Within r2SCAN+rVV10, AuSb3S (P2_1/m) is found to have a bare Drude plasma energy of 2.36 eV, a smallest principal Drude plasma energy ħω_p of 1.34 eV, a lowest plasmon frequency of 16.62 eV, a −Re(ε)/Im(ε) at a wavelength of 633 nm of 0.29, a solar absorptance at zero transmittance of 32 % and a VLT (10 nm film) of 14 %. Al2La5Te2 (Cmce) was studied in r2SCAN+rVV10, where its second-order elastic constant C11 equals 86.4 GPa, its second-order elastic constant C12 equals 32.6 GPa, its second-order elastic constant C13 equals 31.5 GPa, its second-order elastic constant C22 equals 85.1 GPa, its second-order elastic constant C23 equals 34.9 GPa and its second-order elastic constant C33 equals 83.0 GPa.